Calculated properties

| compound | case | theory | effective CN of H | mean bond length around H [angstrom] |
|---|---|---|---|---|
| polar orthorhombic (Pca21) ZrO2 with N on 1.56% of the anion sites and H on 1.56% of the anion sites | stress-free, Zr32O62NH cell | r2SCAN+rVV10 | 2.9 | 2.182 |
| monoclinic (P21/c) HfO2 with Y on 6.25% of the cation sites and H on 3.12% of the anion sites | stress-free, one quasi-random Hf30Y2O62H2 cell | r2SCAN+rVV10 | 2.9 | 2.115 |
| Al,H-codoped monoclinic HfO<sub>2</sub> (P21/c) with Al on 6.25% of cation sites and H on 3.12% of anion sites | no applied stress, one SQS realization with cell contents Hf<sub>30</sub>Al<sub>2</sub>O<sub>62</sub>H<sub>2</sub> | r2SCAN+rVV10 | 2.3 | 2.046 |